When Al4Cu [R-3m, rhombohedral] is calculated with EAM (force field), the mean atomic volume is 16 Å³/atom.